Cd$_{4}$B$_{6}$O$_{13}$ (I$\bar{4}$3m) / r2SCAN / average net Bader charge per Cd atom: 1.34 e / average net Bader charge per B atom: 2.45 e / average net Bader charge per O atom: -1.54 e
Ba$_{2}$IrAl$_{2}$ (R$\bar{3}$m) / r2SCAN / average net Bader charge per Ba atom: 0.75 e / average net Bader charge per Ir atom: -4.16 e / average net Bader charge per Al atom: 1.33 e